First-principles data

[LAK on r²SCAN geometries] melt-quenched amorphous InGaZnO4 (quench rate 270 K/ps), Zn atom (bonded to 4 O; 3.50 Å from the defect) at interstitial H (charge +1; as a hydroxyl; nearest metals Zn at 2.4 Å, In at 2.6 Å, Ga at 2.6 Å, In at 2.8 Å and In at 2.9 Å) (remark: such values missed their lab check; a learned potential made the glass): quadrupole coupling C_Q of ⁶⁷Zn = -21.7 MHz